Calculated properties

We ran r²SCAN on Ba7Pt5 (space group C2/m) and found that its ρλ along the worst axis is 45.9 ×10⁻¹⁶ Ω m².
When trigonal AgIn₂Sn (space group P3̄m1) is calculated with r²SCAN, the ρλ along the worst axis is 11.5 ×10⁻¹⁶ Ω m².